Computed values

Formula & Symmetry & System & Functional & Surface energy per unit area [J m⁻²] \\
\hline
WAlGe & Fdd2 & (111) surface & r2SCAN & 1.92 \\
rhombohedral Sr$_{3}$CaZrO$_{6}$(11-20) & #167 & - & r2SCAN & 0.92 \\